First-principles data

## InGaZnO<sub>4</sub> (amorphous), Ga atom (neighbours O at 1.83, 1.85, 1.85 and 1.92 Å; nearest metal Zn at 3.05 Å; 3.78 Å from the defect) at an O vacancy (charge +2; the missing O was bonded to 2 In, 1 Ga and 1 Zn; nearest metals Ga at 2.1 Å, In at 2.4 Å, Zn at 2.6 Å, In at 2.8 Å and Zn at 3.2 Å)
HSE06 ΔSCF on r²SCAN geometries results
remark: not checked against measurements; a learned potential made the glass; includes a lasting rearrangement of the glass; without the cell's charged background, about 0.2 eV higher per unit of positive charge
ΔBE(Ga 2p) relative to the Ga mean in the defect-free film: 0.31 eV